DFT results

r2SCAN meta-GGA predicts that a (20-1)-oriented surface of Na2ZnGe3 (Cm, no. 8) (remark: on the Na side of (20−1), N next to Na and Zn, H to Ge and Na) has a kinetic barrier to dissociation of surface-bound NH3 with the r2SCAN meta-GGA of 1.28 eV, a NH3 dissociation barrier starting from the gas-phase molecule at the r2SCAN level of 0.79 eV and an E_TS for NH3 dissociation in r2SCAN of 0.79 eV.